Crystal & Space group & System & Functional & Remark & Result \\
\hline
PbAl2SnO6 & Imm2 & - & MACE-MPA-0+D3(BJ) (machine-learned potential) & - & ΔH$_f$ -2.28 eV per atom \\
TaRhCo$_2$ & P4/mmm, No. 123 & - & GGA-PBEsol & - & a-axis length 3.705 Å; unit-cell edge length c 3.644 Å; crystal density 13.34 g cm⁻³; average nearest-neighbor distance 2.598 Å \\
TaTi$_2$VO$_8$ & Cm, No. 8 & - & r2SCAN+rVV10 & doubtful: it includes the strain energy of another functional's geometry & ΔH$_f$ -3.16 eV per atom \\
Ag$_3$Li$_3$Ga$_2$ & P-6m2, No. 187 & on the lattice of Ag3Cu3Ga2 & GGA-PBE & - & mean density of states in a window of roughly ±0.2 eV centred on E$_F$ 0.336 states/eV per atom \\